Calculated properties

compound  symmetry  functional  G [GPa]  Young's modulus of elasticity [GPa]
AcTaO4  I41/a, no. 88  r²SCAN  32  88
B20 CoSi  P213  r²SCAN  133  337
NaCaNiH6  F-43m  r²SCAN  32  77
Ba2As2Se5  P21  r2SCAN+rVV10  16  41